r2SCAN predicts that intermetallic AuAg₁₂In₃ (Pmmm, orthorhombic) has a ΔHf of -0.05 eV atom⁻¹.
SCAN gives aluminum tantalum carbide (AlTaC₂) (P3m1, trigonal) (remark: doubtful: it includes the strain energy of another functional's geometry) a ΔHf of -0.02 eV atom⁻¹.